CH₂CNHC(a) → CH₂CNC(a) + H(a) on the Ni(111) facet / harmonic transition-state theory on r2SCAN+rVV10//rev-vdW-DF2 (remark: the same calculation in rev-vdW-DF2 missed its lab check on barriers) / log10 of the forward rate constant in s⁻¹ (200 °C): 1.9 / log10 of the forward rate constant in s⁻¹ (300 °C): 3.9 / log10 of the forward rate constant in s⁻¹ (400 °C): 5.3 / log10 of the backward rate constant in s⁻¹ (300 °C, per site at unit coverages): 1.6
the reaction MoOF4* + AlH3* → AlH3F* + MoOF3* on Mo(110) / harmonic transition-state theory on optB88-vdW//rev-vdW-DF2 (remark: the same calculation in rev-vdW-DF2 missed its lab check on barriers; a reactant or product has no intact minimum; further bonds break past the saddle) / log10 of the forward rate constant in s⁻¹ (200 °C, per site at unit coverages): 8.1 / log10 of the forward rate constant in s⁻¹ (300 °C, per site at unit coverages): 8.9 / log10 of the forward rate constant in s⁻¹ (400 °C, per site at unit coverages): 9.4
the reaction CH3CH(CH3)NCHCHN* → CH3CH(CH3)NCHCH* + N* on Ni/Si-terminated NiSi(111) / harmonic transition-state theory on r2SCAN+rVV10//rev-vdW-DF2 (remark: the same calculation in rev-vdW-DF2 missed its lab check on barriers) / log10 of the forward rate constant in s⁻¹ (200 °C): 1.7 / log10 of the forward rate constant in s⁻¹ (300 °C): 3.7 / log10 of the forward rate constant in s⁻¹ (400 °C): 5.0 / log10 of the backward rate constant in s⁻¹ (300 °C, per site at unit coverages): -3.9
the reaction Al(Me-amd)Cl2* → AlCl2* + Me-amd* on Al/Ir-terminated IrAl(110), Me-amd: N,N'-dimethylacetamidinate / harmonic transition-state theory on rev-vdW-DF2 (remark: this method missed its lab check on barriers) / log10 of the forward rate constant in s⁻¹ (200 °C): 11.7 / log10 of the forward rate constant in s⁻¹ (300 °C): 11.9 / log10 of the forward rate constant in s⁻¹ (400 °C): 12.1 / log10 of the reaction probability per collision from the gas (300 °C): 0.0
SiH₃Cl* dissociation into SiH₃* and Cl* on the Si-terminated C49-TiSi₂(021) surface (a < c < b) / harmonic transition-state theory on r2SCAN+rVV10//rev-vdW-DF2 (remark: the same calculation in rev-vdW-DF2 missed its lab check on barriers; further bonds break past the saddle) / log10 of the forward rate constant in s⁻¹ (200 °C): 11.5 / log10 of the forward rate constant in s⁻¹ (300 °C): 11.6 / log10 of the forward rate constant in s⁻¹ (400 °C): 11.7 / log10 of the backward rate constant in s⁻¹ (300 °C, per site at unit coverages): -0.3 / log10 of the reaction probability per collision from the gas (300 °C): -1.1
the reaction Al(CH3CH(CH2)CH3)Cl2* → AlCl2* + CH3CH(CH2)CH3* on Al-terminated Al3Ti(110) / harmonic transition-state theory on rev-vdW-DF2 (remark: this method missed its lab check on barriers; the saddle has no imaginary mode on a rigid slab) / log10 of the forward rate constant in s⁻¹ (200 °C): 7.5 / log10 of the forward rate constant in s⁻¹ (300 °C): 8.3 / log10 of the forward rate constant in s⁻¹ (400 °C): 8.9 / log10 of the backward rate constant in s⁻¹ (300 °C, per site at unit coverages): 10.7 / log10 of the reaction probability per collision from the gas (300 °C): 0.0
reaction MoI4* + SiH3* → MoI3* + SiH3I* on Si-terminated hexagonal MoSi2(10-11) / harmonic transition-state theory on optB88-vdW//rev-vdW-DF2 (remark: the same calculation in rev-vdW-DF2 missed its lab check on barriers; the surface itself rearranges; close to its periodic image, so may depend on the cell's size; only an estimate, as no saddle converged; further bonds break past the saddle) / log10 of the forward rate constant in s⁻¹ (200 °C, per site at unit coverages): -1.3 / log10 of the forward rate constant in s⁻¹ (300 °C, per site at unit coverages): 1.2 / log10 of the forward rate constant in s⁻¹ (400 °C, per site at unit coverages): 2.9 / log10 of the backward rate constant in s⁻¹ (300 °C, per site at unit coverages): 3.7
the reaction H2* → 2 H* on Si-terminated NiSi2(111) / harmonic transition-state theory on rev-vdW-DF2 (remark: this method missed its lab check on barriers) / log10 of the forward rate constant in s⁻¹ (200 °C): 1.8 / log10 of the forward rate constant in s⁻¹ (300 °C): 3.0 / log10 of the forward rate constant in s⁻¹ (400 °C): 3.9 / log10 of the backward rate constant in s⁻¹ (300 °C, per site at unit coverages): 2.3 / log10 of the reaction probability per collision from the gas (300 °C): -8.2
NH₃(a) + O(a) → NH₂(a) + OH(a) on TaSi₂(101̄2) (Si-terminated) / harmonic transition-state theory on RPBE//rev-vdW-DF2 (remark: the surface itself rearranges; the barrier may be too low, as DFT didn't follow the whole path) / log10 of the forward rate constant in s⁻¹ (200 °C, per site at unit coverages): 6.0 / log10 of the forward rate constant in s⁻¹ (300 °C, per site at unit coverages): 7.1 / log10 of the forward rate constant in s⁻¹ (400 °C, per site at unit coverages): 7.9
Rh(CH₂CHCH₂)(CO)₂(a) → Rh(CH₂CHCH₂)(CO)(a) + CO(a) on the rhodium (111) surface / harmonic transition-state theory on r2SCAN+rVV10//rev-vdW-DF2 (remark: the same calculation in rev-vdW-DF2 missed its lab check on barriers; the slab's lower magnetic state isn't used) / log10 of the forward rate constant in s⁻¹ (200 °C): 10.8 / log10 of the forward rate constant in s⁻¹ (300 °C): 11.3 / log10 of the forward rate constant in s⁻¹ (400 °C): 11.6 / log10 of the backward rate constant in s⁻¹ (300 °C, per site at unit coverages): 9.9 / log10 of the reaction probability per collision from the gas (300 °C): 0.0
the reaction Ta(HF)(NH)F2* → Ta(NH)F2* + HF* on N-terminated ε-TaN(10-11) / harmonic transition-state theory on rev-vdW-DF2 (remark: this method missed its lab check on barriers; freeing the products takes more than this barrier; a reactant or product has no intact minimum) / log10 of the forward rate constant in s⁻¹ (200 °C): 11.0 / log10 of the forward rate constant in s⁻¹ (300 °C): 11.2 / log10 of the forward rate constant in s⁻¹ (400 °C): 11.4
fragmentation of adsorbed CHOH into CH and OH adspecies on Si-terminated NbSi₂(101̄2) / harmonic transition-state theory on rev-vdW-DF2 (remark: this method missed its lab check on barriers; the surface itself rearranges) / log10 of the forward rate constant in s⁻¹ (200 °C): 7.5 / log10 of the forward rate constant in s⁻¹ (300 °C): 8.6 / log10 of the forward rate constant in s⁻¹ (400 °C): 9.3
reaction Al(N(CH3)2)2(Me-amd)* → Al(N(CH3)2)2* + Me-amd* on Al-terminated RuAl(100), Me-amd: N,N'-dimethylacetamidinate / harmonic transition-state theory on r2SCAN+rVV10//rev-vdW-DF2 (remark: the same calculation in rev-vdW-DF2 missed its lab check on barriers; the saddle is mainly another motion than the bond's breaking) / log10 of the forward rate constant in s⁻¹ (200 °C): 4.7 / log10 of the forward rate constant in s⁻¹ (300 °C): 6.3 / log10 of the forward rate constant in s⁻¹ (400 °C): 7.5 / log10 of the backward rate constant in s⁻¹ (300 °C, per site at unit coverages): 3.4 / log10 of the reaction probability per collision from the gas (300 °C): 0.0
MoOCl* → MoCl* + O* on the Si-terminated Mo₃Si(110) surface / harmonic transition-state theory on RPBE//rev-vdW-DF2 (remark: no saddle was found on the path) / log10 of the forward rate constant in s⁻¹ (200 °C): 4.2 / log10 of the forward rate constant in s⁻¹ (300 °C): 5.9 / log10 of the forward rate constant in s⁻¹ (400 °C): 7.1 / log10 of the backward rate constant in s⁻¹ (300 °C, per site at unit coverages): 8.3
CH₃NCC(CH₂)O dissociation into CH₃NC and CH₂CO on the Ni-terminated (100) surface of δ-Ni₂Si (lattice axes b < a < c) / harmonic transition-state theory on optB88-vdW//rev-vdW-DF2 (remark: the same calculation in rev-vdW-DF2 missed its lab check on barriers) / log10 of the forward rate constant in s⁻¹ (200 °C): 5.5 / log10 of the forward rate constant in s⁻¹ (300 °C): 7.2 / log10 of the forward rate constant in s⁻¹ (400 °C): 8.4 / log10 of the backward rate constant in s⁻¹ (300 °C, per site at unit coverages): 6.2
surface reaction CH₃C(CH₂)CH₃_ads → CH₃C(CH₂)CH₂_ads + H_ads on Al₃Sc(111), Al/Sc termination / harmonic transition-state theory on rev-vdW-DF2 (remark: this method missed its lab check on barriers) / log10 of the forward rate constant in s⁻¹ (200 °C): 7.9 / log10 of the forward rate constant in s⁻¹ (300 °C): 8.6 / log10 of the forward rate constant in s⁻¹ (400 °C): 9.0 / log10 of the backward rate constant in s⁻¹ (300 °C, per site at unit coverages): 6.9 / log10 of the reaction probability per collision from the gas (300 °C): -2.3
CH₃NH₂* → CH₃* + NH₂* on Co/Si-terminated CoSi(100) / harmonic transition-state theory on RPBE//rev-vdW-DF2 (remark: only an estimate, as no saddle converged) / log10 of the forward rate constant in s⁻¹ (200 °C): -6.2 / log10 of the forward rate constant in s⁻¹ (300 °C): -2.9 / log10 of the forward rate constant in s⁻¹ (400 °C): -0.6 / log10 of the backward rate constant in s⁻¹ (300 °C, per site at unit coverages): -5.8 / log10 of the reaction probability per collision from the gas (300 °C): -13.3
transfer of one nitrogen atom from adsorbed MoNCl₄ to the Mo/N-terminated β-Mo₂N(001) surface to leave adsorbed MoCl₄ / harmonic transition-state theory on r2SCAN+rVV10//rev-vdW-DF2 (remark: the same calculation in rev-vdW-DF2 missed its lab check on barriers; may include the slab's own magnetism; the program warned about an electronic state; a much lower path may exist) / log10 of the forward rate constant in s⁻¹ (200 °C): -1.2 / log10 of the forward rate constant in s⁻¹ (300 °C): 1.2 / log10 of the forward rate constant in s⁻¹ (400 °C): 2.9 / log10 of the backward rate constant in s⁻¹ (300 °C, per site at unit coverages): -9.4
SiH₂Cl₂* ⟶ SiHCl₂* + H* at the Si-terminated (011) facet of RhSi (MnP structure type, lattice constants b < a < c) / harmonic transition-state theory on RPBE//rev-vdW-DF2 (remark: the reactant is unbound in this method, so this means little) / log10 of the forward rate constant in s⁻¹ (200 °C): 11.5 / log10 of the forward rate constant in s⁻¹ (300 °C): 11.6 / log10 of the forward rate constant in s⁻¹ (400 °C): 11.6
CH₃C(CH₂)OH* ⟶ CH₃C(CH)OH* + H* dissociation on the mixed Ru/Si-terminated (110) facet of RuSi (CsCl type) / harmonic transition-state theory on RPBE//rev-vdW-DF2 / log10 of the forward rate constant in s⁻¹ (200 °C): 0.8 / log10 of the forward rate constant in s⁻¹ (300 °C): 2.8 / log10 of the forward rate constant in s⁻¹ (400 °C): 4.2 / log10 of the backward rate constant in s⁻¹ (300 °C, per site at unit coverages): 7.2 / log10 of the reaction probability per collision from the gas (300 °C): -14.7
reaction AlH2(acac)* → AlH(acac)* + H* on Ir(111), acac: acetylacetonate / harmonic transition-state theory on r2SCAN+rVV10//rev-vdW-DF2 (remark: the same calculation in rev-vdW-DF2 missed its lab check on barriers; a bond is so stretched that an adsorbate may be little more than its pieces) / log10 of the forward rate constant in s⁻¹ (200 °C): 12.6 / log10 of the forward rate constant in s⁻¹ (300 °C): 12.7 / log10 of the forward rate constant in s⁻¹ (400 °C): 12.8
reaction Ru(Me-amd)* → Ru(CH3NC(CH3)NCH2)* + H* on Ru(0001), Me-amd: N,N'-dimethylacetamidinate / harmonic transition-state theory on rev-vdW-DF2 (remark: this method missed its lab check on barriers) / log10 of the forward rate constant in s⁻¹ (200 °C): 11.2 / log10 of the forward rate constant in s⁻¹ (300 °C): 11.4 / log10 of the forward rate constant in s⁻¹ (400 °C): 11.5 / log10 of the backward rate constant in s⁻¹ (300 °C, per site at unit coverages): 5.7
reaction C6H6* → CHCHCHCHCHCH* on Cu(111) / harmonic transition-state theory on rev-vdW-DF2 (remark: this method missed its lab check on barriers) / log10 of the forward rate constant in s⁻¹ (200 °C): -10.5 / log10 of the forward rate constant in s⁻¹ (300 °C): -6.7 / log10 of the forward rate constant in s⁻¹ (400 °C): -4.0 / log10 of the backward rate constant in s⁻¹ (300 °C): 10.9 / log10 of the reaction probability per collision from the gas (300 °C): -17.1
the reaction WO2Cl* → WO2* + Cl* on Si-terminated tetragonal WSi2(112) / harmonic transition-state theory on optB88-vdW//rev-vdW-DF2 (remark: the same calculation in rev-vdW-DF2 missed its lab check on barriers; the saddle has no imaginary mode on a rigid slab; the surface itself rearranges) / log10 of the forward rate constant in s⁻¹ (200 °C): 9.3 / log10 of the forward rate constant in s⁻¹ (300 °C): 9.8 / log10 of the forward rate constant in s⁻¹ (400 °C): 10.1
elementary step AlH₂Cl* + * → AlH₂* + Cl* on θ-CuAl₂(001) with Al termination / harmonic transition-state theory on rev-vdW-DF2 (remark: this method missed its lab check on barriers) / log10 of the forward rate constant in s⁻¹ (200 °C): 10.2 / log10 of the forward rate constant in s⁻¹ (300 °C): 10.7 / log10 of the forward rate constant in s⁻¹ (400 °C): 11.0 / log10 of the backward rate constant in s⁻¹ (300 °C, per site at unit coverages): 10.4 / log10 of the reaction probability per collision from the gas (300 °C): 0.0
the reaction CH2CCHCCH* → CHCCHCCH* + H* on Si-terminated PtSi(011) (axes b < a < c) / harmonic transition-state theory on r2SCAN+rVV10//rev-vdW-DF2 (remark: the same calculation in rev-vdW-DF2 missed its lab check on barriers) / log10 of the forward rate constant in s⁻¹ (200 °C): -4.5 / log10 of the forward rate constant in s⁻¹ (300 °C): -1.5 / log10 of the forward rate constant in s⁻¹ (400 °C): 0.7 / log10 of the backward rate constant in s⁻¹ (300 °C, per site at unit coverages): -1.9 / log10 of the reaction probability per collision from the gas (300 °C): 0.0
the reaction CH3CO* → CH3C* + O* on Co(0001) / harmonic transition-state theory on RPBE//rev-vdW-DF2 / log10 of the forward rate constant in s⁻¹ (200 °C): 5.0 / log10 of the forward rate constant in s⁻¹ (300 °C): 6.4 / log10 of the forward rate constant in s⁻¹ (400 °C): 7.3 / log10 of the backward rate constant in s⁻¹ (300 °C, per site at unit coverages): 0.6
scission of Al(CH₃)₂ClI* into Al(CH₃)₂Cl* and I* on γ-TiAl(110) terminated by Al / harmonic transition-state theory on RPBE//rev-vdW-DF2 / log10 of the forward rate constant in s⁻¹ (200 °C): 4.8 / log10 of the forward rate constant in s⁻¹ (300 °C): 6.2 / log10 of the forward rate constant in s⁻¹ (400 °C): 7.2 / log10 of the backward rate constant in s⁻¹ (300 °C, per site at unit coverages): 6.8
CH₃NHCH₂(a) → CH₃NHCH(a) + H(a) on the W(110) facet / harmonic transition-state theory on r2SCAN+rVV10//rev-vdW-DF2 (remark: the same calculation in rev-vdW-DF2 missed its lab check on barriers) / log10 of the forward rate constant in s⁻¹ (200 °C): 9.4 / log10 of the forward rate constant in s⁻¹ (300 °C): 10.1 / log10 of the forward rate constant in s⁻¹ (400 °C): 10.6 / log10 of the backward rate constant in s⁻¹ (300 °C, per site at unit coverages): 4.1
CH₃CH(CH₃)NCHCH₃* → CH₃CH(CH₃)NCCH₃* + H* on the Si-terminated CoSi₂(111) surface / harmonic transition-state theory on RPBE//rev-vdW-DF2 (remark: the barrier may be too low, as DFT didn't follow the whole path; the reactant is unbound in this method, so this means little) / log10 of the forward rate constant in s⁻¹ (200 °C): 10.7 / log10 of the forward rate constant in s⁻¹ (300 °C): 11.2 / log10 of the forward rate constant in s⁻¹ (400 °C): 11.6
C₂H₅* → CH₃CH* + H* on the Si-terminated Mo₅Si₃(110) surface / harmonic transition-state theory on r2SCAN+rVV10//rev-vdW-DF2 (remark: the same calculation in rev-vdW-DF2 missed its lab check on barriers; the barrier may be too low, as DFT didn't follow the whole path) / log10 of the forward rate constant in s⁻¹ (200 °C): 5.1 / log10 of the forward rate constant in s⁻¹ (300 °C): 6.4 / log10 of the forward rate constant in s⁻¹ (400 °C): 7.4 / log10 of the backward rate constant in s⁻¹ (300 °C, per site at unit coverages): 4.7
reaction Al(EtCp)Cl2* → Al(EtCp)Cl* + Cl* on Al/Co-terminated CoAl(110) / harmonic transition-state theory on RPBE//rev-vdW-DF2 / log10 of the forward rate constant in s⁻¹ (200 °C): 11.5 / log10 of the forward rate constant in s⁻¹ (300 °C): 11.7 / log10 of the forward rate constant in s⁻¹ (400 °C): 11.8 / log10 of the backward rate constant in s⁻¹ (300 °C, per site at unit coverages): 9.8 / log10 of the reaction probability per collision from the gas (300 °C): 0.0